Simulation summary

DFT (PBEsol) run on B2AsSb (space group R3m, rhombohedral), P = 2 GPa finished: cell parameter a = 3.526 Å, c lattice constant = 17.32 Å, ρ = 5.832 g/cm^3, average nearest-neighbor distance ⟨dNN⟩ = 2.105 Å, minimum distance from As to its nearest neighbors = 2.044 Å, longest center-to-vertex distance in the As coordination polyhedron = 2.137 Å
DFT (PBEsol) run on rock-salt magnesium sulfide, P = 5 GPa finished: cell parameter a = 5.082 Å, ρ = 2.853 g/cm^3, average nearest-neighbor distance ⟨dNN⟩ = 2.541 Å, minimum distance from Mg to its nearest neighbors = 2.541 Å, longest center-to-vertex distance in the Mg coordination polyhedron = 2.541 Å, volume strain εV = -5.484 % [experiment: MgS (Fm-3m) at ambient pressure: density 2.68 g/cm³ (pycnometry); MgS (cF8, Fm-3m) at ambient pressure: a = 5.19 Å]